Calculations on V_N[0] in perovskite Ti3AlN with r²SCAN yield a change of the net moment by a vacancy of 0.00 μB. With r²SCAN, we obtain for a neutral N vacancy in ErTi4N6 [Cmcm] (remark: 4f moments left out) a change of the net moment by a vacancy of 0.00 μB. With r²SCAN+rVV10, we obtain for a neutral Bi vacancy in Au2BiSb3 [R-3] a change of the net moment by a vacancy of 0.00 μB. With r²SCAN+rVV10, we obtain for V_S[0] in Cd1 In2 S4 [I-4] a change of the net moment by a vacancy of 0.00 μB. Calculations on V_O[0] in Er1 Mo1 O6 Sr2 [P2_1/c] with r²SCAN (remark: 4f moments left out) yield a change of the net moment by a vacancy of 2 μB. With r²SCAN, we obtain for V_Cd[0] in Cd5 O6 Zn1 [C2/m] a change of the net moment by a vacancy of 0.00 μB. Calculations on V_La[0] in In3 La2 Pt4 [Cmce] with r²SCAN yield a change of the net moment by a vacancy of 0.00 μB. With r²SCAN, we obtain for a neutral Ir vacancy in Pu5Ir3 [I4/mcm] a change of the net moment by a vacancy of 0.08 μB. Calculations on V_Bi[0] in Bi1 Lu1 Te3 [R3m] with r²SCAN+rVV10 yield a change of the net moment by a vacancy of 0.00 μB. With r²SCAN, we obtain for V_Pr[0] in Ir2 Pr1 Sb2 [P4/nmm] (remark: 4f moments left out) a change of the net moment by a vacancy of 0.00 μB. With r²SCAN, we obtain for V_N[0] in N2 Sc1 Zr1 [P6_3/mmc] a change of the net moment by a vacancy of 1.21 μB. Calculations on a neutral Pd vacancy in La2Pd3Al2 [Cmcm] with r²SCAN yield a change of the net moment by a vacancy of 0.00 μB.